Simulation summary

According to HSE06 hybrid DFT, Co$_{2}$BaF$_{6}$ in P$\bar{3}$1m has a computed max. energy gap near E$_{F}$ of 5.081 eV, a computed energy gap between occupied and unoccupied states of 5.081 eV and a largest atomic spin magnetic moment of 2.742 Bohr magnetons.
According to DFT-LDA, PdTi$_{6}$Sb$_{2}$ in P31m has an average DOS within approximately ±0.4 eV of the Fermi level of 0.959 states/eV per atom.
According to DFT (PBEsol), Ga substituting for As in Y4SbAsSe2 in P2/m (1 in 4) (remark: doubtful) has a substitutional energy of 2.04 eV.
According to DFT (PBEsol), Li4Ba2SrCaP4 in C2/m (remark: doubtful) has an electron effective mass of 0.44 m_0.
At the rVV10 level, a (11$\bar{2}$0)-oriented SnSrTeO$_{6}$ surface in P312 (10.7 Å film) shows a computed min. direct gap of 1.760 eV.
At the rev-vdW-DF2 level, AlInGa6Te6S2 in Cm shows an electron effective mass of 0.37 m_0.
At the DFT (PBEsol) level, a (110)-oriented HfCu$_{2}$Se$_{2}$Te surface in C2/m (7.7 Å film) shows an E$_{vac}$ − E$_{VBM}$ of 5.31 eV.
At the DFT (PBEsol) level, the Fe$_{Mn}$ defect (next to 4 Co and 4 Mn) in inverse Heusler GaCoMn$_{2}$ in F$\bar{4}$3m (1 in 16) (remark: doubtful) shows a unit-cell parameter a of 5.660 Å, an average distance from the dopant site to its 8 nearest neighbors of 2.434 Å and a per-atom volume change ΔV/V$_{0}$ of -0.199 %.
According to DFT (PBEsol), the (010) surface of TiRu6Si5 in Cmmm (6.2 Å film) has a surface energy γ of 2.03 J/m^2.
According to PET-MAD-S 1.6 (machine-learned potential), the Bi$_{P}$ defect in Rh$_{3}$P$_{2}$ in C222 (1 in 12) has a substitutional energy of 2.18 eV.
At the PET-OMAD-S (machine-learned potential) level, a (100)-oriented Y$_{2}$CaAs$_{2}$ surface in P4/mbm (11.6 Å film) shows a surface energy γ of 1.25 J/m^2.
At the r2SCAN meta-GGA level, the Ir$_{V}$ defect in tetragonal VLaO$_{4}$ in I4$_{1}$/amd (1 in 6) shows a unit-cell parameter a of 7.475 Å, a lattice constant c of 6.609 Å, an average distance from the dopant site to its 4 nearest neighbors of 1.855 Å and a per-atom volume change ΔV/V$_{0}$ of 1.272 %.
According to HSE06 hybrid DFT, the neutral V$_{Al}$ defect (site 3 of 3) in Al$_{5}$In$_{2}$Sb$_{7}$ in I$\bar{4}$m2 (28-atom cell) has a computed max. energy gap near E$_{F}$ of 0.752 eV and a computed energy gap between occupied and unoccupied states of 0.000 eV.
According to DFT (PBEsol), F substituting for B in AlB2-type ScB2 in P6/mmm (1 in 16) has an average DOS within approximately ±0.4 eV of the Fermi level of 0.290 states/eV per atom.
According to r2SCAN+rVV10, ordered WS$_{1.5}$Se$_{0.5}$ in Cm has a direction-averaged hole mass m$_{h}$ (harmonic mean) of 0.705 m_0.
According to r2SCAN+rVV10, ordered MoSe$_{1.5}$Te$_{0.5}$ in Imm2 has a unit-cell parameter a of 3.364 Å, a b-axis length of 27.06 Å and a lattice constant c of 5.817 Å.
At the r2SCAN meta-GGA level, the Cd$_{In}$ defect in In$_{3}$Ti$_{5}$ in P6$_{3}$/mcm (1 in 12) shows a unit-cell parameter a of 8.056 Å, a lattice constant c of 5.433 Å, an average distance from the dopant site to its 11 nearest neighbors of 2.930 Å and a per-atom volume change ΔV/V$_{0}$ of -0.189 %.
At the r2SCAN meta-GGA level, MgLiKO$_{2}$ in C2/m shows a mean atomic volume of 12.9 Å³ per atom.
At the r2SCAN meta-GGA level, a (11$\bar{2}$0)-oriented film of PdSrSb (about 9 Å thick (on the ordered crystal's own axes)) shows a workfunction of 3.89 eV.
According to SevenNet-l3i5 (machine-learned potential), a neutral V vacancy in ScV2B6 in P6/mmm (27-atom cell, from the pure elements) has a formation enthalpy of 3.31 eV.
At the HSE06 hybrid DFT level, the neutral O$_{i}$ defect in SnPb$_{2}$S$_{2}$Se in Pm (24-atom cell) shows a computed max. energy gap near E$_{F}$ of 0.903 eV and a computed energy gap between occupied and unoccupied states of 0.903 eV.
According to HSE06 hybrid DFT, the neutral V$_{Sr}$ defect in Ta$_{2}$SrO$_{6}$ in P4/mmm (36-atom cell, from the pure elements) (remark: doubtful: it includes the strain energy of another functional's geometry) has a formation enthalpy of 11.10 eV.
According to DFT (PBEsol), the (010) face of Rb2LiAs in Cmcm, No. 63 (20.5 Å slab) has an electron affinity of 1.87 eV.
At the r2SCAN meta-GGA level, the (100) surface of Zr3Ga7 in C2/m (15.0 Å film) shows an average DOS within approximately ±0.2 eV of the Fermi level of 0.380 states/eV per atom.
According to r2SCAN meta-GGA, a (10$\bar{1}$0)-oriented Sn$_{2}$RhLa$_{6}$ surface in P$\bar{6}$2m (22.0 Å film) has an average DOS within approximately ±0.2 eV of the Fermi level of 1.006 states/eV per atom.
At the DFT (PBEsol) level, a (110)-oriented Al$_{2}$CuNi surface in Fm$\bar{3}$m (6.2 Å film) shows a workfunction of 4.81 eV.
At the DFT (PBEsol) level, the Zn$_{Co}$ defect (3-fold site) in Co$_{21}$Mn$_{2}$B$_{6}$ in Fm$\bar{3}$m (1 in 21) shows an average DOS within approximately ±0.4 eV of the Fermi level of 1.127 states/eV per atom, a spin polarization around the Fermi energy of -20.47 %, a total magnetization of the cell of 23.91 Bohr magnetons and a largest atomic spin magnetic moment of 2.719 Bohr magnetons.
At the rVV10 level, a two-dimensional structure of NbPo$_{2}$H in R3m (1 layer) shows an E$_{vac}$ − E$_{VBM}$ of 4.49 eV.
At the r2SCAN+D3(BJ) level, a two-dimensional structure of AlCuTe$_{2}$ in Pm (3 layers) shows an electron affinity of 3.35 eV.
At the HSE06 hybrid DFT level, the Ru$_{Al}$ defect in Al$_{2}$Ti$_{5}$C$_{3}$ MAX phase (1 in 8) shows a substitutional energy of 1.58 eV.
At the HSE06 hybrid DFT level, SrPb4SeS4 in Imm2 shows a mean interatomic distance between sulfur and its 6 nearest neighbouring atoms of 3.004 Å.
According to r2SCAN meta-GGA, the Ta$_{Mo}$ defect in A15 IrMo$_{3}$ (4.17% Ta) has a unit-cell parameter a of 4.975 Å and a per-atom volume change ΔV/V$_{0}$ of 0.460 %.